DFT results

amorphous InGaZnO4 (cooled at 3 K/ps), O atom (bonded to 1 In, 1 Ga and 1 Zn; 3.80 Å from the defect) at an O vacancy holding two H (charge 0; as two H on metals; the missing O was bonded to 2 In and 1 Zn; nearest metals In at 2.0 Å, In at 2.1 Å, Zn at 2.2 Å, Ga at 2.9 Å and Zn at 3.3 Å) / DFT-r2SCAN (remark: not checked against measurements; a learned potential made the glass; with the core hole its sign may differ) / ΔEB(O 1s, initial state) with respect to the pristine-film O average -0.52 eV / defect-induced initial-state shift in the O 1s binding energy of the same atom -0.18 eV